Computed values

## Si0.5Ge0.5(100)-(2×1), with one H on each dimer atom, etch step (*Ge)2(*SiH)GeH + H2O(g) → (*Ge)2(*SiH)Ge(OH) + H2(g) (H2O replacing H), 1.22 nm² cell
r2SCAN+rVV10 results
remark: one random arrangement of the alloy
ZPE correction to the activation energy from the adsorbed state: -0.08 eV
change in zero-point energy from the separated reactants to the transition state: -0.03 eV
zero-point energy contribution to the adsorption energy prior to reaction: 0.05 eV
reaction ZPE change, ΔZPE_rxn (separated products minus separated reactants): -0.15 eV

## the gas-phase dissociative ionization e⁻ + Ir(OH)3 → Ir(OH)2⁺ + OH + 2 e⁻
CCSD(T)//ωB97X-D3(BJ) results
remark: not checked against measurements; includes a large, rough spin-orbit shift
minimum energy thermochemically required for the reaction at 0 K: 11.70 eV

## gas-phase reaction Al(CH3)ClF → AlF + CH3Cl
ωB97M(2)//PBE0-D3(BJ) results
remark: not checked against measurements
enthalpy change for the reaction at 298 K: 276.7 kJ/mol

## amorphous InGaZnO$_{4}$, Zn atom (bonded to 4 O at 1.89 to 1.98 Å), defect-free, melt-quenched sample 1
LAK on r2SCAN geometries results
remark: such values missed their lab check; a learned potential made the glass
nuclear quadrupole coupling constant C_Q of ⁶⁷Zn: -12.5 MHz

## C adatom on fcc Ir(110), one per surface cell, periodic surface cell of 125 Å²
r2SCAN meta-GGA results
remark: not checked against measurements
share of surface-reflected electrons that conserve k∥: 0.77
electron interband reflection coefficient: 0.30

## diamond cubic Si (Fd-3m), B on Si's site next to interstitial O, in its lowest form at each charge
r2SCAN meta-GGA results
lowest principal elastic dipole moment at charge -1 and E$_{F}$ = E$_{v}$ (positive sign: defect expands the lattice): -9.3 eV
intermediate principal value of the force dipole tensor (elastic dipole, positive for dilation of the crystal) in the -1 charge state, E$_{F}$ at the valence band top: -8.5 eV
elastic dipole tensor, max. principal value (q = -1, E$_{F}$ at VBM, > 0 for expansion): 6.5 eV

## monoclinic HfO$_{2}$, $\mathrm{N_{O}}$–$\mathrm{Al_{Hf}}$, charge -1, spin 1/2, on the O site with 3 Hf at a mean 2.08 Å, about C1 symmetry, nucleus: Hf with 6 O at 2.03 to 2.28 Å and 1 N at 2.17 Å, 2.17 Å from the atom with the most spin
HSE06 hybrid DFT results
remark: this charge is never the stable one; the isotropic part lacks core polarization
A$_{iso}$(¹⁷⁷Hf): -27.3 MHz
axial hyperfine constant b of hafnium-177 with A∥ = a + 2b: 1.14 MHz

## hydroxylated m-ZrO$_{2}$($\bar{1}$11) surface (4.5 bridging OH/nm²), reaction Zr(NMe2)4 → Zr(NMe2)3* + NMe2* (with further changes of bonds; Zr(NMe2)4 = tetrakis(dimethylamido)zirconium), 1.33 nm² surface unit cell, gas-phase pressure of 10 Pa
transition-state theory on optB88-vdW//r2SCAN+rVV10 results
remark: r2SCAN+rVV10 missed its lab check on sticking probabilities; a lower path may exist; includes a rearrangement of the surface; other bonds change too; with estimated vibrations
log10(net TOF / s⁻¹) at 150 °C, without competing reactions: -3.1
log10(net TOF / s⁻¹) at 250 °C, without competing reactions: 0.1
log10(net TOF / s⁻¹) at 350 °C, without competing reactions: 2.0
log10(net TOF / s⁻¹) at 450 °C, without competing reactions: 1.0

## SiHMe3 adsorbed on W(110), with half a layer of O in threefold hollows (2×1), intact molecule, surface coverage 0.88 nm^-2
rev-vdW-DF2 results
shortest adsorbate–surface H–W distance: 1.97 angstrom

## Ruddlesden-Popper Sr3Ti2O7 with 1 Ca for Sr in 2 formula units, stress-free, space group P1, the ideal Ruddlesden-Popper cell's axes a ≤ b
GGA-PBEsol results
remark: not checked against measurements; includes local shifts around the defects
mean Ti polar displacement along the a axis: 0.007 angstrom
average Ti polar off-centering along b: 0.032 angstrom
mean polar displacement Δ_Ti along c: 0.003 angstrom

## elementary step Ti(NH$_{2}$)(HI)I$_{3}$* → Ti(NH$_{2}$)I$_{3}$* + HI* on TiN(100) with mixed N/Ti termination
r2SCAN+rVV10//rev-vdW-DF2 results
remark: the same calculation in rev-vdW-DF2 missed its lab check; a pose with a barely broken bond is lower; the path may rise further; only an estimate, as no saddle converged
E$_{a}$ from the adsorbed reactant: 0.01 eV

## homoepitaxial Al adatom on fcc Al(110), larger supercell (160 sites), unreconstructed surface
r2SCAN meta-GGA results
remark: this method missed its lab check; this ideal face wouldn't be stable in equilibrium
migration barrier parallel to [$\bar{1}$10]: 0.45 eV
migration barrier across [$\bar{1}$10]: 0.45 eV